Simulation summary

Cu2CdSnSe3Te (space group Amm2)
functional: BEEF-vdW
remark: doubtful: it includes the strain energy of another functional's geometry
ΔE_f: -0.30 eV per atom

PbGeBr4 (space group C2)
functional: PET-OMat-S (machine-learned potential)
remark: doubtful: it includes the strain energy of another functional's geometry
ΔE_f: -0.88 eV per atom

Zr5Tl (space group P-62m)
functional: PET-OMat-S (machine-learned potential)
ΔE_f: -0.01 eV per atom

Ni5Au2Sb (space group I4/mmm)
functional: r2SCAN
ΔE_f: 0.01 eV per atom

Pb6CdSTe6 (space group R3m)
functional: PBEsol
ΔE_f: -0.37 eV per atom

Y3HfN4 (space group Cmmm)
functional: HSE06
remark: doubtful: it includes the strain energy of another functional's geometry
ΔE_f: -1.92 eV per atom

Na2CdGeSe3Te (space group Cm)
functional: MACE-MPA-0 (machine-learned potential)
ΔE_f: -0.64 eV per atom

SnTe2 (space group P63mc)
functional: rev-vdW-DF2
ΔE_f: -0.12 eV per atom

CoNi4Cu2 (space group C2/m)
functional: r2SCAN
ΔE_f: 0.04 eV per atom

ThSe2 (space group P4/nmm)
functional: LDA
remark: doubtful: it includes the strain energy of another functional's geometry
ΔE_f: -1.66 eV per atom

La4PTe3 (space group I4/mmm)
functional: PBEsol
ΔE_f: -1.59 eV per atom

W3C (space group Pnma)
functional: HSE06
ΔE_f: 0.18 eV per atom

LaCu3O4 (space group Pm-3n)
functional: r2SCAN
ΔE_f: -1.57 eV per atom

In2TiSe3 (space group P21/m)
functional: rev-vdW-DF2
ΔE_f: -0.73 eV per atom

LaCrC2 (space group Amm2)
functional: PBEsol
ΔE_f: -0.11 eV per atom

Au2PBi (space group I-42d)
functional: LDA
remark: doubtful: it includes the strain energy of another functional's geometry
ΔE_f: 0.09 eV per atom

Ag2HgSiSTe3 (space group Cm)
functional: MS-PBEl
ΔE_f: -0.16 eV per atom

LaLuAl2O6 (space group Imm2)
functional: r2SCAN+rVV10
ΔE_f: -3.70 eV per atom

HfNiGa2 (space group Cmcm)
functional: HSE06
ΔE_f: -0.60 eV per atom

Ca2HgO3 (space group Immm)
functional: r2SCAN+D3(BJ)
ΔE_f: -2.32 eV per atom

In4Al2N3As3 (space group P3m1)
functional: mBEEF
ΔE_f: -0.07 eV per atom

C6H6Br2N2O (space group P-1)
functional: r2SCAN+D3(BJ)
ΔE_f: -0.26 eV per atom

Cd2V3O8 (space group C2/m)
functional: r2SCAN
ΔE_f: -2.26 eV per atom

AlB2N2As (space group Fmm2)
functional: RPA@r2SCAN
ΔE_f: -0.53 eV per atom